Simulation summary

Cr2Se2ClI (space group Pmm2), +2% biaxial strain in the (001) plane by r²SCAN → net magnetization 1.00 Bohr magnetons per atom
Mg2CdGeO4 (space group Cm) by PBEsol+D3(BJ) (remark: doubtful: it includes the strain energy of another functional's geometry) → E_f -1.68 eV atom⁻¹
ScCo2Sn (space group P4/mmm), P4/mmm order with 67% unlike pairs by HSE12s → net magnetization 0.47 Bohr magnetons per atom; vs experiment: ScCo2Sn (Fm-3m): saturation moment per atom 0.255 μB (at 4.2 or 5 K)
μ-Nb7Co6, pressurized to 16 GPa by WC → calculated VBM–CBM gap 0.00 eV
SnGe6Se3Te4 (space group R3m, rhombohedral), ε_biax = +1.5% in the (0001) plane by rev-vdW-DF2 (remark: doubtful) → average electron effective mass 0.18 m₀
Mg2SnSiN4 (space group I-42m) by HSE06 → volume per atom 12.0 Å³ per atom
Cs2SnF2Br2Cl2 (space group Fmmm, orthorhombic), keeping the Cs2GeF2Br2Cl2 lattice by HSE06 → mean NN distance 2.591 Å, average distance from the Sn site to its 2 nearest neighbors 1.983 Å
Cd3Hg2STe4 (space group R3m, rhombohedral) by vdW-DF-C09 → volume per atom 32.8 Å³ per atom
Re5Ni (space group P4/mmm, tetragonal), keeping the Mn5Ni lattice by PBEsol → mean NN distance 2.390 Å, average distance from the Re site to its 12 nearest neighbors 2.471 Å
CaLa2SnO6 (space group R-3, rhombohedral) by GW (G0W0 from HSE06) → calculated minimum vertical band gap 6.731 eV
Cr2HfVN4 (space group R3m, rhombohedral) by r²SCAN-L (remark: doubtful) → net magnetization 0.45 Bohr magnetons per atom
V2OH2F2 (space group C2/c, monoclinic), [010]–[001] shear strain: +2.4% by r²SCAN (remark: doubtful) → average electron effective mass 4.65 m₀